1. Zn26SnTe27 (P3m1), (11-20) surface: r2SCAN+rVV10 surface energy 0.38 J/m2
2. Zr6AlGe (Fm-3m), (111) surface: r2SCAN meta-GGA surface energy 1.66 J/m2
3. AcPt2As2 (1 0 0) (Pnma): r2SCAN meta-GGA surface energy 1.02 J/m2
4. Pt4Si (P4/nmm), (112) surface: r2SCAN meta-GGA surface energy 1.71 J/m2
5. In3AsSe3 (2 0 1) (Cm): r2SCAN+rVV10 surface energy 0.55 J/m2
6. MnNi2Al3 (11-21) (P-3m1): r2SCAN meta-GGA surface energy 1.80 J/m2
7. Ta3Ni2Si (1 0 0) (Fd-3m), nonmagnetic calculation: r2SCAN meta-GGA surface energy 2.86 J/m2
8. Sc2WB3 (Cmcm), (010) surface: r2SCAN meta-GGA surface energy 1.73 J/m2